## 3C-SiC [F-43m], Y on Si's site, charge +1, 2 unpaired electrons, no free-carrier scattering, 1e20 defects/cm³
HSE06 (partly with r2SCAN force constants) + T-matrix and Boltzmann transport results
remark: the same calculation in r2SCAN missed its lab check on dopants that give free carriers; the defect's scattering is probably a little low; leaves out scattering by the defect's spin or reorientation; may not be converged in the phonon mesh; from a small supercell, whose images affect the defect strongly
lattice thermal conductivity (T = 300 K, boundary mean free path Λb = 20 nm): 29.3 W m-1 K-1
lattice thermal conductivity (T = 300 K, boundary mean free path Λb = 100 nm): 60.9 W m-1 K-1
lattice thermal conductivity (T = 300 K, boundary mean free path Λb = 1000 nm): 91.2 W m-1 K-1

## In-doped SrZrO3 perovskite with 1 In on Zr sites and 1 interstitial hydrogen per 8 f.u., lowest-energy configuration found, zero stress, space group P1, pseudocubic axes with a ≤ b ≤ c
PBEsol on r2SCAN+rVV10 geometries results
remark: not checked against measurements
average Born effective charge of In along the a axis: 3.73 e
⟨Z*bb⟩ of In: 3.78 e
average c-axis Born charge of indium: 3.43 e
average Born effective charge of O along the a axis: -2.72 e
⟨Z*bb⟩ of O: -2.71 e
average c-axis Born charge of oxygen: -2.67 e

## monoclinic ZrO2 [P21/c], In on Zr's site, charge +1, spin 1, about C1 symmetry, nucleus: Zr with 7 O at 2.08 to 2.21 Å, 3.75 Å from the atom with the most spin
DD-PBE0 on HSE06 geometries results
remark: a lower, rearranged state exists; the isotropic part is numerically unsure by about 3 MHz; the isotropic part lacks core polarization
⁹¹Zr isotropic hyperfine coupling constant: 6.33 MHz

## a-InZnO (In:Zn = 2:1), O atom (neighbours In at 2.00 Å (which has 4 O), In at 2.12 Å (6 O), In at 2.16 Å (6 O); 2.0 Å from the defect) at an O vacancy (charge +2; the missing O was bonded to 3 In and 1 Zn; nearest metals In at 2.0 Å, Zn at 2.4 Å, In at 2.5 Å, In at 2.6 Å and Zn at 3.2 Å)
r2SCAN meta-GGA results
remark: not checked against measurements; a learned potential made the glass; without the cell's charged background, about 0.2 eV higher per unit of positive charge; with the core hole its sign may differ
initial-state O 1s core-level binding energy shift relative to the O average in the defect-free film: 0.11 eV
initial-state O 1s core-level shift (CLS) from the same atom's binding energy in the pristine structure: 0.46 eV

## near-interface N_O in an a-Al2O3/a-InGaZn4O7 stack, z = 2.2 Å into a-InGaZn4O7 (z = 0 at interface 1), bonding neighbors: 4 Zn
HSE06 hybrid DFT results
remark: one site in one model
total spin magnetisation in charge state -1: 0.00 μ_B
distance from the N atom to its nearest bonded neighbor, Zn, in the -1 charge state: 1.875 Å
IAO atomic charge of N for the defect in charge state -1: -1.84 e

## vitreous InGaZnO4, reaction In-O + HBr → In-Br + H-O of one molecule with one In-O bond, single typical site, bond length 2.08 Å, first shell of target In: 6 O, of leaving O: 2 Ga and 2 In, angles to the bond at O: 104°, 122°, 131°
r2SCAN+rVV10 results
remark: this method missed its lab check on reaction energies; a learned potential made the glass; other bonds change too; the search is unsure in glasses with a metal; the molecule falls apart with no barrier; the attacked bond doesn't fully break
ΔrE relative to the infinitely separated molecule and glass, negative if exoergic: 1.46 eV

## ScF3(100) at its sixfold site, reaction Sc* + 3 F* + SiBr4(g) → Sc vacancy + ScF2Br(g) + SiFBr3(g) at a top Sc atom (originally bonded to 6 F), 1.62 nm² cell
HSE06-D3(BJ)//r2SCAN+rVV10 results
remark: r2SCAN+rVV10 missed its lab check on which materials etch; includes a rearrangement of the surface; the vacancy's form may be peculiar to r2SCAN+rVV10
total reaction energy per atom removed: 4.67 eV

## one S atom on free-standing monolayer 1H-MoS2 with two S vacancies, one in each face and as close as they can be, at the transition state for passing through
r2SCAN+rVV10 results
remark: bonds of the sheet break open; changing places with one of the sheet's atoms may be far easier
d⊥ from the sheet midplane: 0.00 Å
Bader charge on S: -0.81 e
μ_S (PAW sphere): 0.09 μ_B
nearest-neighbor distance from guest S to sheet Mo: 2.20 Å
maximum atomic displacement Δr_max within the membrane: 0.56 Å
ΔE_def of the membrane: 3.41 eV

## amorphous oxide with a metal composition of In:Ga:Zn = 1:2:1, nearest metal to an H on metal at interstitial H (charge -1)
HSE06 ΔSCF on r2SCAN geometries results
remark: not checked against measurements; a learned potential made the glass; some sites include a lasting rearrangement of the glass; most sites probably have a lower form
1σ of the In 3d CLS (N = 4 sites with In as that atom): 0.35 eV

## shorted FeCAP made of (001)-oriented Pca21 ZrO2 and Mo(110) electrodes, 8 cation planes thick, bcc Mo strained to fit the film, abrupt single-domain model, polarization counted from cubic fluorite, with 1/2 O removed and 1/2 N added for each outermost cation at its top interface, at the top electrode
PBEsol with a finer k-mesh on r2SCAN+rVV10 geometries results
remark: the same calculation in r2SCAN+rVV10 missed its lab check; includes any change in the interface's bonding
electron barrier change ΔΦn upon polarization switching (away from the electrode minus toward it): 0.55 eV

## the aqueous cleavage of the In-P bond of In(OH)2(H2O)-PH2 (a cluster model of InP) by acetic acid, 3 further explicit waters, etchant at 1 mol/L, a path on which the metal first binds the new group
ωB97M-V/C-PCM//B3LYP-D4 results
remark: this method missed its lab check; includes the metal's uptake of water; the metal may hold too few waters
G_rel of the reactant complex (RC) at 25 °C, with the infinitely separated reactants set to zero: -28.6 kJ mol⁻¹
Gibbs energy of activation Δ‡G for TS1 measured from the isolated reactants (formation of the In-O bond, 25 °C): -17.0 kJ mol⁻¹
ΔG(INT1) at 25 °C relative to separated reactants (scissile bond intact, incoming non-water ligand coordinated to the metal): -44.0 kJ mol⁻¹
G(TS2) − ΣG(isolated reactants) for the In–O bond-forming step at 25 °C: -48.6 kJ mol⁻¹
free energy of intermediate 2, with the bond unbroken and a new non-aqua ligand on the metal centre, relative to the isolated reactants at 25 °C: -57.5 kJ mol⁻¹
Gibbs free energy of TS3 (H transfer) relative to the separated reactants at 25 °C: 38.2 kJ mol⁻¹

## Ti-doped monoclinic Hf0.25Zr0.75O2 (P21/c) with 6.25% of cation sites substituted, zero pressure, one Zr23Hf7Ti2O64 SQS
HSE06 on r2SCAN+rVV10 geometries results
remark: not checked against measurements
highest occupied level relative to that of the polar Pca2_1 phase, aligned at the anions: 0.02 eV
lowest unoccupied level relative to that of the polar Pca21 phase, aligned at the anions: -0.02 eV

## Mo3Al [No. 223], V_Mo–He complex, He with 10 Mo and 4 Al neighbors
r2SCAN meta-GGA results
smallest ħω of the three localized He modes in a rigid host lattice: 33 meV
second-lowest of the three local vibrational mode energies of He (host atoms fixed): 62 meV
highest He vibrational frequency ħω in the rigid-lattice approximation: 62 meV

## a Si dangling bond (backed by three O) near the interface of SiO2 on Si(001) (model 2), 2.6 Å into the amorphous SiO2 from interface 1, total charge 0, reaction: Si• + H2S → Si-SH + H
RPBE results
remark: one path at one site in one model; the bonds that change differ from those named; the released atom ends up bonded, not free; not checked against measurements
ΔETS vs. DB⁰ + H2S(g): 1.84 eV
energy of the final state with respect to the neutral dangling bond plus free H2S: 0.65 eV

## unsupported 2-cation-layer (111) slab cleaved from ferroelectric o-HfO2 (Pca21), P ∥ c, 4 × (O → 2 F) per face, 45 Å² cell
r2SCAN+rVV10 results
remark: the same calculation in HSE06 missed its lab check; it may have no barrier to the lower form; only metastable; the k-mesh can miss a band edge
ionisation potential from the bulk valence band maximum at the positively polarised face: 9.82 eV
IE from the bulk valence band edge (P⁻ face): 10.23 eV

## anatase-phase TiO2 in which 1 Sc and 1 Sb replace Ti atoms in a cell of 16 formula units, min-energy config. found, stress = 0, SG Pm
HSE06 on r2SCAN+rVV10 geometries results
remark: not checked against measurements
computed band-gap energy: 3.81 eV

## Ti2CN [No. 141], vacancy-mediated Hf diffusion, ordered alloy, substitutional on the Ti site, paired with a Ti vacancy
r2SCAN meta-GGA results
Bader charge of Hf in the lowest-energy configuration: 2.14 e
Hf magnetic moment in the lowest-energy configuration: 0 μ_B
relaxation volume in the lowest-energy state: 3.3 Å³
shortest Hf-N distance in the lowest-energy state: 2.14 Å
shortest Hf-C distance in the lowest-energy state: 2.19 Å

## boron nitride (BN) [No. 216], Be substitutional on B complexed with H at an interstitial site (Be_B–H_i), charge -1, spin 1/2, about C3v symmetry, nucleus: N with 3 B at 1.52 Å and 1 Be at 1.64 Å, 3.13 Å from the atom with the most spin
PBEsol on HSE06 geometries results
remark: this charge is never the stable one
¹⁴N isotropic hyperfine coupling constant: 10.5 MHz
¹⁴N dipolar HFCC A_dip (A∥ = A_iso + 2A_dip): 0.62 MHz
¹⁴N quadrupole coupling constant e²qQ/h: -1.93 MHz
Voronoi spin population of the atom: 0.012 electrons

## β-Si3N4(0001) surface terminated with 6.0 NH2 and 6.0 NH per nm², band of the N-H stretch of hydrogen-bonded NH2 bonded to Hf and Si (the lower in wavenumber of 2 such; one mode per cell) at the reacting site before the step N-H* + N-Hf(NH2)3* → (N)2Hf(NH2)2* + NH3 (earlier: HfCl4 binds at N-H and loses Cl as HCl, then NH3 replaces the grafted group's Cl with NH2, releasing HCl (three times)), slab model with a cell area of 1.5 nm²
DFT (PBEsol) results
mean bond length ⟨r⟩ of the stretching bonds: 1.047 Å

## ordered In0.5Ga0.5As, indium recoil atom, ZB with CuAu ordering, 4 As nearest neighbours, 144-atom cell, 0 K, PKA direction [0.59 -0.24 1], 47° off the nearest-neighbour bond, straight-line miss distance 1.1 Å at the As atom 4.7 Å ahead
r2SCAN molecular dynamics results
remark: not checked against measurements
total formation energy of the relaxed defects left by a recoil of 13.1 eV: 3.86 eV
total formation energy of the relaxed defects left by a recoil of 14.3 eV: 4.80 eV

## InAl3As4 [P-43m], Ru on In's site, an ordered alloy
DD-RSH-CAM results
r_min(Ru–As), charge state q = +1: 2.37 Å
off-center displacement of Ru (charge state +1): 0.02 Å
r_min(Ru–As), charge state q = 0: 2.40 Å
off-center displacement of Ru (charge state 0): 0.10 Å
r_min(Ru–As), charge state q = -1: 2.45 Å
off-center displacement of Ru (charge state -1): 0.00 Å

## amorphous In-Ga oxide (In:Ga = 2:1), O atom (bonded to 4 In; 3.32 Å from the defect) at an O vacancy (charge 0; the missing O was bonded to 1 In and 2 Ga; nearest metals Ga at 1.7 Å, Ga at 2.0 Å, In at 2.4 Å, In at 2.9 Å and Ga at 3.7 Å)
r2SCAN meta-GGA results
remark: such values missed their lab check; a learned potential made the glass; it may ionize in a larger cell; the sign means little, as η is near 1
electric quadrupole coupling constant C_Q of the O-17 nucleus: -2.25 MHz
EFG asymmetry parameter η: 0.94

## diamond-cubic germanium [No. 227], S substitutional complexed with a Si substitutional (SGe–SiGe), at the measured lattice, charge +1, spin 1/2, about Cs symmetry, nucleus: Ge with 4 Ge at 2.44 to 2.45 Å, 6.09 Å from the atom with the most spin
PBEsol on HSE06 geometries results
remark: the isotropic part lacks core polarization
a_iso(⁷³Ge): -10.0 MHz
b(⁷³Ge) (hyperfine tensor with A∥ = a + 2b): -0.94 MHz

## OH-terminated α-quartz SiO2(0001) (geminal silanols, 9.7 OH/nm²), etch step (*O)2SiF2 + ClF3(g) → (*O)SiF3 + *OClF2 (ClF3 breaking the Si-O back bond), lateral cell size: 1.44 nm²
HSE06-D3(BJ)//r2SCAN+rVV10 with a ωB97M-V cluster correction results
remark: r2SCAN+rVV10 missed its lab check on barriers; a lower path may exist
E_act (adsorbed reactants → TS): 1.59 eV
transition-state energy relative to the separated reactants: 1.13 eV
reverse barrier: 0.43 eV
overall Ea (max. rise from any state to a later state): 1.59 eV